DFT results

SrCaVO4 in I4mm by GGA-PBE → DOS near EF (about ±0.2 eV) 0.318 states/eV per atom, spin polarisation near the Fermi level 82.97 %, maximum local spin moment 0.621 μB
Ti3Pt2NiGe3 in I-4m2 by AM05 → theoretical lowest direct bandgap 0.817 eV
AuAg3 in Pmmn, -1.2% uniaxial strain along [010] by revPBE+D3(BJ) → theoretical band gap 0.00 eV
MgScSe2I in I-4m2, under +2.25% shear between [001] and [100] by HSE → theoretical band gap 2.68 eV